monoclinic TaMn₂S₆ (space group C2/m) was studied in r2SCAN+rVV10, where its average DOS within approximately ±0.2 eV of the Fermi level equals 0.497 states/eV per atom, its spin polarization around the Fermi energy equals 11.51 % and its highest spin moment of any atom equals 3.041 Bohr magnetons.
monoclinic In₅N₂As₂Sb (space group Cm) was studied in PBEsol, where its average DOS within approximately ±0.2 eV of the Fermi level equals 0.132 states/eV per atom, its G_H equals 26.65 GPa, its aggregate Young's modulus Y (VRH) equals 70.94 GPa, its isotropic Poisson ratio (VRH) equals 0.331, its Vickers hardness (empirical model) equals 4.024 GPa and its polycrystalline longitudinal sound velocity equals 4.096 km s⁻¹.
Within HSE06, a (100)-oriented surface of monoclinic CoPdNi (space group C2/m) (10.6 Å thick film) is found to have an average DOS within approximately ±0.2 eV of the Fermi level of 0.289 states/eV per atom, a spin polarization around the Fermi energy of -21.58 % and a highest spin moment of any atom of 2.269 Bohr magnetons.
Within r2SCAN, tetragonal Zr₄WZn₃ (space group P4/mmm) is found to have an average DOS within approximately ±0.2 eV of the Fermi level of 0.597 states/eV per atom.